Within DFT-HSE06, cubic aluminum antimonide (110) deposited on tetragonal cadmium tin arsenide (110) (remark: not checked against measurements) is found to have a VBM of AlSb relative to CdSnAs$_{2}$ of 0.20 eV and a CBM of AlSb relative to CdSnAs$_{2}$ of 1.56 eV.

monoclinic ScAl$_{3}$N$_{4}$(010) [wurtzite (11-20)] deposited on rhombohedral CaPdF$_{6}$(01$\bar{1}$2) was studied in r2SCAN+rVV10 with HSE06 band edges, where its VBM of ScAl$_{3}$N$_{4}$ relative to CaPdF$_{6}$ equals 2.21 eV and its CBM of ScAl$_{3}$N$_{4}$ relative to CaPdF$_{6}$ equals 2.82 eV.